Computed values

[PET-OMAD-S (machine-learned potential)] Ba3InO in Pm-3m: bulk modulus B0 = 33 GPa
[SG4] PtSiZn in F-43m: bulk modulus B0 = 157 GPa
[GGA-PBEsol] Cd2HgZnSe4 in Pmm2: bulk modulus B0 = 54 GPa
[GGA-PBEsol] BaGaInTe4 in P-42m: bulk modulus B0 = 23 GPa
[PET-OMAD-S (machine-learned potential)] Al4As5B in R3m: bulk modulus B0 = 75 GPa
[MACE-MPA-0 (machine-learned potential)] IrMnRhSn in Pmmm (remark: not the ground state): bulk modulus B0 = 195 GPa
[GGA-PBEsol] Se2SnTa in P-6m2: bulk modulus B0 = 68 GPa
[HSE06+D3(BJ)] S2Se4Sn3 in P3m1: bulk modulus B0 = 41 GPa